DFT results

a shorted capacitor of wurtzite Al0.67Sc0.33N (0001) between Mo(110) electrodes, 8 cation planes thick, ordered alloy with zigzag chains of the rarer cation, bcc Mo strained to fit the film, abrupt single-domain model, with 1/3 N added for each outermost cation at its top interface, polarized toward the top interface / TASK on r2SCAN+rVV10 geometries (remark: not checked against measurements) / out-of-plane E-field in the film (negative if depolarizing): 3.2 MV/cm
HfO<sub>2</sub> (amorphous, 6.7 surface OH per nm²), C atom (in a molecule with no bond to the surface; bonded to 3 C and Ru; one of 2 alike) of intact adsorbed Ru(EtCp)2, at a coverage of 0.84/nm² / r2SCAN on r2SCAN+rVV10 geometries (remark: one small patch, and a learned potential made the glass) / net Bader charge of the carbon atom in the ground state: -0.05 e / Bader charge on core-ionised C, counting the hole's positive charge: -1.19 e / increase in the adsorbate's Bader electron population with the core hole (an overestimate of the charge transfer): 0.07
wurtzite gallium mononitride, Mn<sub>Ga</sub>-F<sub>i</sub> complex, charge +2, spin 1/2, about Cs symmetry, nucleus: Mn with 4 N at 1.56 to 1.90 Å, part of the defect and with the most spin / PBEsol on HSE06 geometries (remark: not checked against measurements; may be spin-contaminated) / ⁵⁵Mn quadrupole coupling constant C<sub>Q</sub>: -35.5 MHz
alpha-quartz SiO2 (P3221), Ir on Si's site, charge -2, spin 1/2, about C1 symmetry, nucleus: Si with 4 O at 1.58 to 1.65 Å, 2.96 Å from the atom with the most spin / PBEsol on HSE06 geometries (remark: the isotropic part lacks core polarization) / isotropic part of the ²⁹Si hyperfine tensor: -12.7 MHz / ²⁹Si dipolar hyperfine coupling T (A∥ = a<sub>iso</sub> + 2T): -1.57 MHz
one F atom replacing one O atom in a-InGaZnO<sub>4</sub> cooled at a rate of 3 K ps⁻¹, O site with d(O–Zn) = 1.97 Å and d(O–In) = 2.10, 2.27, 2.45 Å in the defect-free cell / HSE06 (remark: a learned potential made the glass; not checked against measurements; one site in one model) / Fermi level, counted upwards from the conduction band minimum, at which the ion takes two electrons and parts into a neutral O vacancy and a distant ion (charge +1): 0.76 eV
ordered Ga<sub>0.25</sub>Al<sub>0.75</sub>P (P-43m), Br<sub>P</sub> defect, ordered alloy, chemical potentials referenced to the elemental phases / HSE06 (remark: not checked against measurements) / midgap formation energy: 1.27 eV / stable charge state q at midgap E<sub>F</sub>: 2 e / E<sub>f</sub>(q = +2, E<sub>F</sub> = E<sub>VBM</sub>): -1.03 eV / E<sub>f</sub>(q = +1, E<sub>F</sub> = E<sub>VBM</sub>): 0.76 eV / E<sub>f</sub>(q = 0, E<sub>F</sub> = E<sub>VBM</sub>): 2.62 eV
bilayer with SnSe<sub>2</sub> below and ZrSSe above, AbC BaC stacking, ZrSSe layered Se-Zr-S from the bottom, stacking listed bottom to top, anions in uppercase, layers strained to a common in-plane lattice constant / HSE06-D3(BJ) on r2SCAN+rVV10 geometries (remark: not checked against measurements) / ΔV (top vacuum − bottom vacuum): 22.9 mV
NiSi (nickel monosilicide) (Pnma), Os diffusing by the vacancy mechanism, Ni-substitutional, in a pair with V_Ni, axes chosen so that c > a > b / PBEsol on r2SCAN geometries (remark: not checked against measurements; activation energies built on it missed their lab check) / migration barrier E<sub>m</sub> (∥ [100]): 3.09 eV / upper limit on the migration energy for diffusion in all three dimensions: 3.09 eV / highest saddle-point energy for solute jumps, relative to the most stable solute–vacancy pair: 3.09 eV
substitutional zinc (Zn_Al) near the interface in an amorphous Al<sub>2</sub>O<sub>3</sub>-on-InGaZnO<sub>4</sub> stack, both layers amorphous, interface 1, depth 5.0 Å into a-Al<sub>2</sub>O<sub>3</sub>, 5 oxygen neighbors / HISS (remark: one site in one model; shallow levels aren't counted) / stable charge state at the VBM of amorphous InGaZnO<sub>4</sub>: 1 e / q at E<sub>F</sub> = E<sub>CBM</sub> of amorphous InGaZnO<sub>4</sub>: -1 e
wurtzite AlN (P63mc), O on N's site, net spin 0 μB at charge +1 and 1 μB at charge 0 / HISS (remark: one charge is never the lowest (negative U); from an extrapolated curve; such barriers missed their lab check, and real ones can be far lower) / electron capture barrier E<sub>b</sub> (classical, CCD, initial charge state q = +1): 0.11 eV / ΔE<sub>b</sub> for e⁻ capture (Marcus), initial charge state +1: 0.13 eV
(2×2) phase of fcc-site O on Ir(111) at 1/4 ML coverage, Br atom (in Br3Ti; bonded to Ti, and to Ir of the surface; one of 2 alike) of reacted TiBr4 (split into Br3Ti (on Ir and O) and Br (on Ir)), at a coverage of 0.98/nm² / r2SCAN ΔSCF on r2SCAN+rVV10 geometries (remark: its lab check passed, but had no case like this; other products may be lower) / Br 3d5/2 BE (vs. E<sub>F</sub>, one-point calibration to experiment): 68.14 eV
a-InGaZnO (In:Ga:Zn = 1:2:1), O atom (bonded to 2 In and 1 Ga; 2.89 Å from the defect) at interstitial H (charge -1; as a hydroxyl; nearest metals In at 2.7 Å, In at 2.9 Å, Ga at 3.1 Å, Ga at 3.2 Å and In at 3.2 Å) / r2SCAN (remark: not checked against measurements; a learned potential made the glass; metals trap two of the electrons, and in HSE06 such forms are almost never as stable as charge +1; includes a lasting rearrangement of the glass; without the cell's charged background, about 0.2 eV higher per unit of positive charge; with the core hole its sign may differ) / O 1s BE shift (initial state only) vs. mean O BE of the defect-free film: -0.32 eV / initial-state O 1s core-level binding energy shift relative to the same atom in the defect-free structure: 0.01 eV
Cl-doped CdTe (F-43m, 4.5×10²⁰ cm⁻³, 3.12% of Te sites substituted), non-SOC calculation, ordered array of charge-neutral dopants, undoped r2SCAN+rVV10 cell parameters / r2SCAN (remark: the same calculation in HSE06 missed its lab check; the sampled k-points may miss some valleys) / electron optical mass: 0.386 m₀ / unscreened plasma frequency: 1.27 eV
Bi-alloyed Cu(100), with a top-layer Bi fraction of 0.25 / r2SCAN+rVV10 (remark: the added element's arrangement is assumed) / vacuum work function: 4.19 eV
the transition state of the gas-phase oxidative addition CuCp + H2O → CuHCp(OH), singlet path / ωB97X-D3(BJ) / unsigned imaginary frequency ν<sub>i</sub>: 725 1/cm / net Hirshfeld charge on the first reactant moiety: 0.26 e
fluorinated bixbyite Y<sub>2</sub>O<sub>3</sub>(111) at 9.3 F/nm², etch step *YF3 + *O + HF(g) + HF(g) → *YF3-F + *O-H + HF(g) (HF splitting its H-F bond over YF3 and O, with a second HF as the proton's relay), cell area 1.94 nm² / HSE06-D3(BJ)//r2SCAN+rVV10 (remark: not checked against measurements; a better way to the gas may need less; the surface has many forms, and lower ones may exist) / E<sub>des</sub> of the gaseous product: 1.07 eV